Computed values

- TeO$_2$ (tellurium(IV) oxide) [Fdd2, no. 43]: HSEsol calculated band gap 4.48 eV [experiment: TeO2 (amorphous): optical gap 3.79 eV (UV optical absorption)]
- STe$_2$Zn$_3$ (100) [Cmc2$_1$, no. 36]: r2SCAN meta-GGA E$_{vac}$ − E$_{VBM}$ 5.76 eV
- ordered NaSn$_{0.5}$Ge$_{0.5}$Br$_3$ [R3, no. 146]: r2SCAN+rVV10 (remark: without LO-TO splitting) highest optical phonon frequency at Γ 201 cm⁻¹
- Au$_3$KSi$_2$SnTe$_6$ (11$\bar{2}$0) [P312, no. 149]: r2SCAN+rVV10 specific surface energy 0.32 J m-2
- ordered Mg$_{5.5}$Zn$_{0.5}$NO$_{10}$H$_7$F$_4$ [P1, no. 1]: r2SCAN+rVV10 ΔH$_f$ -2.13 eV/atom
- Be$_4$Cu [P2$_1$/m, no. 11]: r2SCAN meta-GGA mass per unit volume 3.83 g/cc, energy relative to the most stable decomposition products 42 meV atom⁻¹, cohesive energy (E$_{coh}$) 3.87 eV/atom, total DOS at the Fermi energy 0.19 per eV per atom
- CaAl2SiS6 [P1]: r2SCAN meta-GGA rigidity modulus 13 GPa, elastic modulus 33 GPa
- Au$_3$Mg$_6$Sn [P4/mmm, no. 123]: GGA-PBEsol B$_0$ 57 GPa
- SbScSe$_3$ [Pnma, no. 62]: HSE06 hybrid DFT calculated band gap 1.74 eV
- HfNTa$_2$ (110) [Immm, no. 71]: r2SCAN+rVV10 specific surface energy 2.74 J m-2
- cristobalite-type boron arsenate [I$\bar{4}$, no. 82]: r2SCAN meta-GGA rigidity modulus 47 GPa, elastic modulus 111 GPa
- Ca2Ru2O7 [Fd-3m]: r2SCAN meta-GGA maximum local moment m$_{max}$ 1.37 μ_B, net magnetization 0.00 T, energy gain of the FM state over the most stable alternative spin configuration -134 meV per magnetic atom